r2SCAN+SOC gives Au4Zn4Ge (I4/mmm) an E<sub>form</sub> of -0.04 eV per atom.
r2SCAN+D3(BJ) gives ScSbSeTe2 (R-3m) an E<sub>form</sub> of -0.87 eV per atom.
r2SCAN meta-GGA gives PdPtB (Cm, no. 8) an E<sub>form</sub> of -0.31 eV per atom.
MS-PBEl gives Zr<sub>6</sub>CrAs<sub>2</sub> (P-62m, no. 189) an E<sub>form</sub> of -0.61 eV per atom.
PET-OMat-S (machine-learned potential) gives RuCo<sub>3</sub>Cu (R3m, no. 160) an E<sub>form</sub> of 0.15 eV per atom.
r2SCAN meta-GGA predicts that Hf<sub>3</sub>MoC<sub>4</sub> (I4/mmm, no. 139) has an E<sub>form</sub> of -0.83 eV per atom.
HSE06 hybrid DFT gives WPd3 (Pm-3n) an E<sub>form</sub> of -0.01 eV per atom.
PBEsol+D3(BJ) gives In<sub>2</sub>Ga<sub>5</sub>As<sub>5</sub>Sb<sub>2</sub> (R3m, no. 160) (remark: doubtful: it includes the strain energy of another functional's geometry) an E<sub>form</sub> of -0.15 eV per atom.
r2SCAN meta-GGA gives VNi<sub>2</sub>Si<sub>3</sub> (R3m, no. 160) an E<sub>form</sub> of -0.36 eV per atom.
rev-vdW-DF2 predicts that Pt<sub>4</sub>AuZn<sub>3</sub> (I4/mmm, no. 139) (remark: doubtful: it includes the strain energy of another functional's geometry) has an E<sub>form</sub> of -0.40 eV per atom.
DFT-LDA gives CuAlS2 (P-4m2) an E<sub>form</sub> of -0.93 eV per atom.
rVV10 predicts that SnSiNi<sub>6</sub>Ge<sub>4</sub> (P6/mmm, no. 191) (remark: doubtful: it includes the strain energy of another functional's geometry) has an E<sub>form</sub> of -0.10 eV per atom.
MACE-MPA-0 (machine-learned potential) gives AgScS2O8 (C2/m) an E<sub>form</sub> of -1.89 eV per atom.
PET-OMAD-S (machine-learned potential) gives Ti<sub>8</sub>GaC<sub>4</sub> (I4/m, no. 87) an E<sub>form</sub> of -0.75 eV per atom.
optB86b-vdW gives UPdSn (P6<sub>3</sub>/mmc, no. 194) an E<sub>form</sub> of -0.41 eV per atom.
DFT-LDA gives ZrMo<sub>2</sub>O<sub>8</sub> (zirconium molybdate) (P-3m1, no. 164) an E<sub>form</sub> of -2.62 eV per atom.